InGaZnO4 (amorphous), O atom (bonded to 3 In and 1 Zn; 3.47 Å from the defect) at an O vacancy (charge 0; the missing O was bonded to 2 In and 2 Zn; nearest metals In at 1.7 Å, Zn at 1.8 Å, In at 2.4 Å, Ga at 3.0 Å and Zn at 3.5 Å) / r²SCAN (remark: such values missed their lab check; a learned potential made the glass; includes a lasting rearrangement of the glass) / NQCC C_Q for ¹⁷O 1.58 MHz / ηQ 0.36